DFT results

According to HSE06, a germanium vacancy (V_Ge) near the interface of SiO2 with (001)-oriented Si0.75Ge0.25 biaxially strained to match silicon (in the Si0.75Ge0.25, 6.1 Å away from interface 2, site bonded to 1 germanium and 3 silicon atoms) (remark: one site in one model; a nearby site is lower; a lower state of another sort isn't counted; not converged with the cell's size; this method missed its lab check) has a transition level above valence band of Si0.75Ge0.25 (0/-1) of 0.45 eV, a transition level below conduction band of Si0.75Ge0.25 (0/-1) of 0.46 eV, a transition level above valence band of amorphous SiO2 (0/-1) of 4.86 eV, a transition level below conduction band of amorphous SiO2 (0/-1) of 2.61 eV, a transition level above valence band of Si0.75Ge0.25 (-1/-2) of 0.75 eV and a transition level below conduction band of Si0.75Ge0.25 (-1/-2) of 0.17 eV. According to HSE06, V_Si near the fully strained Si0.75Ge0.25/Si(001) heterointerface (z = 3.4 Å into Si, with z = 0 at interface 1) (remark: one site in one model; one charge is only metastable; a nearby site is lower; a lower state of another sort isn't counted; this method missed its lab check) has a transition level above valence band of Si0.75Ge0.25 (+1/0) of -0.10 eV.